PBE0-D3(BJ)/SMD//B3LYP-D4 run on the aqueous cleavage of the Sc-O bond of ScF2(H2O)-OSc(OH)2(H2O) (a cluster model of Sc2O3) by H3PO4, 3 further explicit waters, etchant at 1 mol/L, a path on which the metal first binds the new group (remark: this method missed its lab check; includes the metal's uptake of water; the metal may hold too few waters; forms with a further bridge, which can be much lower, were left out) finished: ΔG of the reactant complex vs. separated reactants (25 °C) = -108.4 kJ/mol, free energy of the Sc–O bond-forming transition state TS1 relative to the isolated reactants at 25 °C = -95.3 kJ/mol, G(first intermediate) − G(separated reactants) at 25 °C (intermediate with the bond intact and a new non-water group on the metal) = -131.0 kJ/mol, G_rel of intermediate 2 after coordination of a new non-water ligand to the metal and before bond cleavage (25 °C, reference: separated reactants) = -106.3 kJ/mol, G_rel of the 3rd TS (Sc-O bond-breaking step, T = 25 °C, zero at isolated reactants) = -94.7 kJ/mol, G_rel of the product complex (25 °C, reference: infinitely separated reactants) = -107.9 kJ/mol